Computed values

formula  case  theory  remark  Si 2p chemical shift relative to the same atom in the absence of the defect [eV]
SiO2-covered Si(001) (model #3)  Si atom (bonded to 2 O at 1.65 to 1.66 Å and 2 Si at 2.32 to 2.35 Å; 0.7 Å from the defect's centre; 0.9 Å into the Si from the interface) at a regular Si-Si bond with added H (charge -1; 0.5 Å into the Si from the interface) in a stack  r2SCAN ΔSCF on HSE06 geometries  atoms' shifts narrowly missed their lab check; one small model of the interface; the passivant doesn't stay bonded at the defect; the named bond stays whole, and another breaks; the frozen core made Si's shifts 12% too large in test molecules  -0.37